Simulation summary

Ca<sub>3</sub>LaIr [P4/mmm] was studied in DFT-r2SCAN, where its middle principal plasma frequency normalised by the highest equals 0.90, its integrated solar absorptance A<sub>sol</sub> of an optically flat surface equals 43 %, its visible light transmittance of a film 10 nm thick equals 37 %, its LSPR quality factor −ε′/ε″ (λ = 633 nm) equals 0.23, its optical reflectivity at a wavelength of 633 nm equals 58 % and its polarization contrast in reflectance at 633 nm equals 1 points. InSn<sub>4</sub>Sb<sub>7</sub> [P2<sub>1</sub>/m] was studied in r2SCAN+rVV10, where its middle principal plasma frequency normalised by the highest equals 0.96, its integrated solar absorptance A<sub>sol</sub> of an optically flat surface equals 16 %, its visible light transmittance of a film 10 nm thick equals 14 %, its LSPR quality factor −ε′/ε″ (λ = 633 nm) equals 1.49, its optical reflectivity at a wavelength of 633 nm equals 84 % and its polarization contrast in reflectance at 633 nm equals 2 points. Mg<sub>3</sub>Pt<sub>3</sub>Ge<sub>4</sub> [Im-3m] was studied in DFT-r2SCAN, where its middle principal plasma frequency normalised by the highest equals 1, its integrated solar absorptance A<sub>sol</sub> of an optically flat surface equals 37 %, its visible light transmittance of a film 10 nm thick equals 21 %, its LSPR quality factor −ε′/ε″ (λ = 633 nm) equals 0.19, its optical reflectivity at a wavelength of 633 nm equals 56 % and its polarization contrast in reflectance at 633 nm equals 0 points. Within DFT-r2SCAN, VRuRh<sub>3</sub>Ir [Amm2] is found to have a middle principal plasma frequency normalised by the highest of 0.94, an integrated solar absorptance A<sub>sol</sub> of an optically flat surface of 24 %, a visible light transmittance of a film 10 nm thick of 7 %, a LSPR quality factor −ε′/ε″ (λ = 633 nm) of 0.44, an optical reflectivity at a wavelength of 633 nm of 75 % and a polarization contrast in reflectance at 633 nm of 1 points. Within DFT-r2SCAN, Ta<sub>4</sub>CN<sub>3</sub> [Pm-3m] is found to have a middle principal plasma frequency normalised by the highest of 1, an integrated solar absorptance A<sub>sol</sub> of an optically flat surface of 11 %, a visible light transmittance of a film 10 nm thick of 31 %, a LSPR quality factor −ε′/ε″ (λ = 633 nm) of 2.77, an optical reflectivity at a wavelength of 633 nm of 88 % and a polarization contrast in reflectance at 633 nm of 0 points. Th<sub>2</sub>Te<sub>5</sub> [Cmcm] was studied in r2SCAN+D4, where its middle principal plasma frequency normalised by the highest equals 0.99 and its integrated solar absorptance A<sub>sol</sub> of an optically flat surface equals 58 %. Within DFT-r2SCAN, TaNbRe<sub>2</sub> [Fm-3m] is found to have a middle principal plasma frequency normalised by the highest of 1, an integrated solar absorptance A<sub>sol</sub> of an optically flat surface of 40 %, a visible light transmittance of a film 10 nm thick of 16 %, a LSPR quality factor −ε′/ε″ (λ = 633 nm) of 0.09, an optical reflectivity at a wavelength of 633 nm of 64 % and a polarization contrast in reflectance at 633 nm of 0 points. Co3Ti15N11 [P4/mmm] was studied in DFT-r2SCAN, where its middle principal plasma frequency normalised by the highest equals 1, its integrated solar absorptance A<sub>sol</sub> of an optically flat surface equals 37 %, its visible light transmittance of a film 200 nm thick equals 0.00 %, its LSPR quality factor −ε′/ε″ (λ = 555 nm) equals 0.09, its optical reflectivity at a wavelength of 555 nm equals 42 % and its polarization contrast in reflectance at 555 nm equals 9 points. Mg6AgZn3 [P63mc] was studied in DFT-r2SCAN, where its middle principal plasma frequency normalised by the highest equals 0.82, its integrated solar absorptance A<sub>sol</sub> of an optically flat surface equals 16 %, its visible light transmittance of a film 10 nm thick equals 20 %, its LSPR quality factor −ε′/ε″ (λ = 300 nm) equals 2.49, its optical reflectivity at a wavelength of 300 nm equals 78 % and its polarization contrast in reflectance at 300 nm equals 6 points. Ba<sub>2</sub>Ag [R-3m] was studied in DFT-r2SCAN, where its middle principal plasma frequency normalised by the highest equals 1, its integrated solar absorptance A<sub>sol</sub> of an optically flat surface equals 44 %, its LSPR quality factor −ε′/ε″ (λ = 1064 nm) equals 0.11, its optical reflectivity at a wavelength of 1064 nm equals 58 % and its polarization contrast in reflectance at 1064 nm equals 3 points. Ca<sub>3</sub>LaTa<sub>4</sub>C<sub>2</sub>N<sub>6</sub> [R-3m] was studied in DFT-r2SCAN, where its middle principal plasma frequency normalised by the highest equals 1, its integrated solar absorptance A<sub>sol</sub> of an optically flat surface equals 56 %, its visible light transmittance of a film 10 nm thick equals 41 %, its LSPR quality factor −ε′/ε″ (λ = 633 nm) equals 0.00, its optical reflectivity at a wavelength of 633 nm equals 40 % and its polarization contrast in reflectance at 633 nm equals 4 points. Within DFT-r2SCAN, tantalum triselenide (TaSe<sub>3</sub>) [P2<sub>1</sub>/m] is found to have a middle principal plasma frequency normalised by the highest of 0.34, an integrated solar absorptance A<sub>sol</sub> of an optically flat surface of 60 %, a visible light transmittance of a film 10 nm thick of 44 %, a LSPR quality factor −ε′/ε″ (λ = 633 nm) of 0.07, an optical reflectivity at a wavelength of 633 nm of 45 % and a polarization contrast in reflectance at 633 nm of 48 points. Ti<sub>3</sub>Ta<sub>3</sub>N<sub>7</sub> [R3] was studied in DFT-r2SCAN, where its middle principal plasma frequency normalised by the highest equals 0.82, its integrated solar absorptance A<sub>sol</sub> of an optically flat surface equals 36 %, its visible light transmittance of a film 10 nm thick equals 43 %, its LSPR quality factor −ε′/ε″ (λ = 633 nm) equals 1.06, its optical reflectivity at a wavelength of 633 nm equals 70 % and its polarization contrast in reflectance at 633 nm equals 5 points. La<sub>2</sub>OTe<sub>4</sub> [Amm2] was studied in DFT-r2SCAN, where its middle principal plasma frequency normalised by the highest equals 0.99, its integrated solar absorptance A<sub>sol</sub> of an optically flat surface equals 42 %, its visible light transmittance of a film 10 nm thick equals 77 %, its LSPR quality factor −ε′/ε″ (λ = 633 nm) equals 0.95, its optical reflectivity at a wavelength of 633 nm equals 64 % and its polarization contrast in reflectance at 633 nm equals 57 points. titanium trialuminide (TiAl<sub>3</sub>) [I4/mmm] was studied in DFT-r2SCAN, where its middle principal plasma frequency normalised by the highest equals 1, its integrated solar absorptance A<sub>sol</sub> of an optically flat surface equals 45 %, its visible light transmittance of a film 10 nm thick equals 16 %, its LSPR quality factor −ε′/ε″ (λ = 350 nm) equals 0.00, its optical reflectivity at a wavelength of 350 nm equals 51 % and its polarization contrast in reflectance at 350 nm equals 8 points. Within r2SCAN+rVV10, IrPdPt [P-3m1] is found to have a middle principal plasma frequency normalised by the highest of 1, an integrated solar absorptance A<sub>sol</sub> of an optically flat surface of 19 %, a visible light transmittance of a film 10 nm thick of 15 %, a LSPR quality factor −ε′/ε″ (λ = 633 nm) of 1.07, an optical reflectivity at a wavelength of 633 nm of 79 % and a polarization contrast in reflectance at 633 nm of 4 points.